Simulation summary

scalar-relativistic Hartree-Fock predicts that an isolated pair of neutral Sc and Ta atoms (lowest electronic state found, relative to the separate atoms) (remark: not checked against measurements; lacks spin-orbit coupling, which matters here) has a two-body interaction energy at 1 Å separation of 142.5 eV, a two-body interaction energy at 1.1 Å separation of 91.85 eV, a two-body interaction energy at 1.2 Å separation of 60.28 eV, a two-body interaction energy at 1.3 Å separation of 39.51 eV, a two-body interaction energy at 1.4 Å separation of 25.87 eV and a two-body interaction energy at 1.5 Å separation of 17.01 eV.
HSE06 gives H interstitial (H_i) near the interface, nitrided SiO₂ on 4H-SiC polar faces (3.5 Å into the amorphous SiO2 from interface 1, the Si face, (0001), of 4H-SiC against nitrided SiO2, bonded to 1 O at charge +1, bonded to 1 Si at charge -1, Fermi level at the VBM of 4H-SiC, against H2 molecules) (remark: one site in one model; not checked against measurements) a formation energy of the 0 charge state of 2.31 eV and a formation energy of the -1 charge state of 3.95 eV.
PBEsol on r²SCAN geometries gives Na diffusing interstitially in MoSi₂ (moly disilicide) (No. 139) (remark: not checked against measurements) a migration barrier within the (001) plane of 2.14 eV and an E_m (3D) of 3.12 eV.
RPBE//rev-vdW-DF2 gives adsorbed CH₃NH₂ on the silicon-terminated (210) surface of TiSi (indexed with b < c < a) (remark: the same calculation in rev-vdW-DF2 missed its lab check on binding energies) a Gibbs adsorption energy within the harmonic approximation at 200 °C and 10 Pa of 0.46 eV, a Gibbs adsorption energy within the harmonic approximation at 300 °C and 10 Pa of 0.70 eV and a Gibbs adsorption energy within the harmonic approximation at 400 °C and 10 Pa of 0.94 eV.